amorphous InGaZnO_x (In/Ga/Zn molar ratio 1/3/2), O atom (bonded to 1 Ga and 2 Zn; 2.76 Å from the defect) at an O vacancy holding one H (charge +1; as H on metal; the missing O was bonded to 1 In, 1 Ga and 1 Zn; nearest metals Zn at 1.8 Å, In at 2.2 Å, Ga at 2.7 Å, Zn at 3.3 Å and Zn at 3.7 Å) by r2SCAN (remark: not checked against measurements; a learned potential made the glass; without the cell's charged background, about 0.2 eV higher per unit of positive charge; with the core hole its sign may differ) → initial-state ΔBE(O 1s) vs. the O mean in the defect-free film -0.50 eV, initial-state oxygen 1s core-electron binding energy minus that of the same atom without the defect 0.01 eV
hydroxylated (-111) surface of monoclinic ZrO2, with 4.5 bridging OH groups per nm², reaction O-H* + Ru(tmm)(CO)3 → O-Ru(CO)3(tmm·H)* (Ru(tmm)(CO)3 = tricarbonyl(trimethylenemethane)ruthenium) at a full inhibitor layer of acetylacetone (enol) (bound by Hacac + OH* → C5H7O2* + H2O; 3.0 per nm²), less one molecule per cell,, cell footprint 1.33 nm², gas pressure set to 10 Pa by transition-state theory on r2SCAN+rVV10 (remark: not checked against measurements; the reference layer relaxed to a lower form; with estimated vibrations) → Arrhenius activation energy referenced to the adsorbed state at 250 °C 1.52 eV, base-10 logarithm of the Arrhenius A factor for reaction from the adsorbed precursor state in s⁻¹ at 250 °C 13.2, decadic logarithm of the rate coefficient in s⁻¹ for reaction out of the adsorbed state at 250 °C -1.4, log10 of the back-reaction rate constant in s⁻¹ at 250 °C 5.1, log10(r_fwd / s⁻¹) per site at 250 °C, reverse reaction neglected -10.1